Simulation summary

V$_2$Fe$_3$Rh$_3$ in Pmmm
functional: r²SCAN
mean Bader charge (V): 1.09 e
mean Bader charge (Fe): 0.18 e
mean Bader charge (Rh): -0.91 e

Ru$_5$Rh in Cm
functional: r²SCAN
mean Bader charge (Ru): 0.04 e
mean Bader charge (Rh): -0.19 e

RePOCl$_8$ in Pnma
functional: r2SCAN+rVV10
mean Bader charge (Re): 2.07 e
mean Bader charge (P): 3.25 e
mean Bader charge (O): -1.44 e
mean Bader charge (Cl): -0.49 e

RhNb3S6 in P6322
functional: r²SCAN
mean Bader charge (Rh): 0.52 e
mean Bader charge (Nb): 1.57 e
mean Bader charge (S): -0.87 e

Sc$_3$Pd$_2$Ga$_9$ in Immm
functional: r²SCAN
mean Bader charge (Sc): 1.51 e
mean Bader charge (Pd): -0.86 e
mean Bader charge (Ga): -0.31 e

SrCrCuAs$_2$ in I$\bar{4}$m2
functional: r²SCAN
mean Bader charge (Sr): 1.46 e
mean Bader charge (Cr): 0.86 e
mean Bader charge (Cu): 0.08 e
mean Bader charge (As): -1.20 e

La$_4$As$_3$ in R$\bar{3}$m
functional: r2SCAN+rVV10
mean Bader charge (La): 1.31 e
mean Bader charge (As): -1.75 e

CuMg$_{14}$FeO$_{16}$ in Pmmm
functional: r2SCAN+U
mean Bader charge (Cu): 0.98 e
mean Bader charge (Mg): 1.74 e
mean Bader charge (Fe): 1.56 e
mean Bader charge (O): -1.69 e

UMoO4 in Cmmm
functional: r2SCAN+U
mean Bader charge (U): 2.85 e
mean Bader charge (Mo): 2.04 e
mean Bader charge (O): -1.22 e

RbTl2I3 in I4/mmm
functional: r2SCAN+rVV10
mean Bader charge (Rb): 0.81 e
mean Bader charge (Tl): 0.60 e
mean Bader charge (I): -0.67 e

NiCuAs$_6$ in C2/m
functional: r²SCAN
mean Bader charge (Ni): 0.13 e
mean Bader charge (Cu): 0.25 e
mean Bader charge (As): -0.06 e

tulameenite (FePt$_2$Cu)
functional: r²SCAN
mean Bader charge (Fe): 0.85 e
mean Bader charge (Pt): -0.61 e
mean Bader charge (Cu): 0.36 e

LaRhPdSn in P-3m1
functional: r²SCAN
mean Bader charge (La): 1.54 e
mean Bader charge (Rh): -0.91 e
mean Bader charge (Pd): -0.79 e
mean Bader charge (Sn): 0.16 e

Hf$_3$Zr$_2$Bi$_2$ in C2/m
functional: r²SCAN
mean Bader charge (Hf): 0.46 e
mean Bader charge (Zr): 0.73 e
mean Bader charge (Bi): -1.42 e

La$_5$MgAl$_3$ in P6$_3$/mcm
functional: r²SCAN
mean Bader charge (La): 0.88 e
mean Bader charge (Mg): 0.44 e
mean Bader charge (Al): -1.60 e

W$_{10}$GeSi$_5$ in I422
functional: r²SCAN
mean Bader charge (W): 0.31 e
mean Bader charge (Ge): -0.71 e
mean Bader charge (Si): -0.47 e

KCoRhCl$_6$ in C2
functional: r2SCAN+U+rVV10
mean Bader charge (K): 0.88 e
mean Bader charge (Co): 1.27 e
mean Bader charge (Rh): 1.04 e
mean Bader charge (Cl): -0.53 e

Y2Ir3PdGa4 in P-4m2
functional: r²SCAN
mean Bader charge (Y): 1.86 e
mean Bader charge (Ir): -1.53 e
mean Bader charge (Pd): -0.66 e
mean Bader charge (Ga): 0.38 e

Sr$_2$Au$_2$Zn in Immm
functional: r²SCAN
mean Bader charge (Sr): 1.35 e
mean Bader charge (Au): -1.30 e
mean Bader charge (Zn): -0.11 e

AgMnPuO$_6$ in P$\bar{3}$1c
functional: r2SCAN+U
mean Bader charge (Ag): 0.93 e
mean Bader charge (Mn): 1.96 e
mean Bader charge (Pu): 2.72 e
mean Bader charge (O): -0.93 e

tavorite iron fluorosulfate in P$\bar{1}$
functional: r2SCAN+U
mean Bader charge (Fe): 2.12 e
mean Bader charge (S): 4.13 e
mean Bader charge (O): -1.38 e
mean Bader charge (F): -0.72 e

Ba$_2$Ir$_3$CuSn$_4$ in P$\bar{4}$m2
functional: r²SCAN
mean Bader charge (Ba): 1.28 e
mean Bader charge (Ir): -1.29 e
mean Bader charge (Cu): -0.20 e
mean Bader charge (Sn): 0.37 e

EuI$_2$ (europium(II) iodide) in Pnma
functional: r2SCAN+rVV10
mean Bader charge (Eu): 1.48 e
mean Bader charge (I): -0.74 e

BiSnSe in P3m1
functional: r2SCAN+rVV10
mean Bader charge (Bi): 0.05 e
mean Bader charge (Sn): 0.80 e
mean Bader charge (Se): -0.86 e

Y5Sb2P in Pnma
functional: r2SCAN+rVV10
mean Bader charge (Y): 1.31 e
mean Bader charge (Sb): -2.10 e
mean Bader charge (P): -2.37 e

Hf5Co2Pt in I4/mcm
functional: r²SCAN
mean Bader charge (Hf): 1.29 e
mean Bader charge (Co): -1.82 e
mean Bader charge (Pt): -2.82 e

weberite-type Gd$_3$NbO$_7$ in C222$_1$
functional: r²SCAN
mean Bader charge (Gd): 2.17 e
mean Bader charge (Nb): 2.89 e
mean Bader charge (O): -1.34 e

Pt$_{12}$In$_3$Sb in P4/mmm
functional: r²SCAN
mean Bader charge (Pt): -0.38 e
mean Bader charge (In): 1.14 e
mean Bader charge (Sb): 1.09 e

C$_7$H$_3$N$_2$O$_6$Rb in C2/c
functional: r2SCAN+rVV10
mean Bader charge (Rb): 0.90 e
mean Bader charge (C): 0.34 e
mean Bader charge (O): -0.75 e
mean Bader charge (N): 0.38 e
mean Bader charge (H): 0.16 e

Nb$_4$Rh in Fmmm
functional: r²SCAN
mean Bader charge (Nb): 0.23 e
mean Bader charge (Rh): -0.90 e

Hg$_2$CdSe$_2$S in Cmc2$_1$
functional: r2SCAN+rVV10
mean Bader charge (Hg): 0.48 e
mean Bader charge (Cd): 0.87 e
mean Bader charge (Se): -0.54 e
mean Bader charge (S): -0.76 e

Ir$_2$GeSi in Pmn2$_1$
functional: r²SCAN
mean Bader charge (Ir): -0.93 e
mean Bader charge (Ge): 0.61 e
mean Bader charge (Si): 1.26 e